Calculated properties

rev-vdW-DF2 gives Al(hfac) adsorbed on Rh(100) (hfac: hexafluoroacetylacetonate) (remark: this method missed its lab check) a formation energy referenced to solid Al and gas-phase H2O, CH4, HF and H2 of 5.72 eV.
rev-vdW-DF2 gives adsorbed CHCCHCC on Ir(100) (remark: this method missed its lab check) a reaction energy of formation from gaseous CH4 and gaseous H2 of 5.05 eV.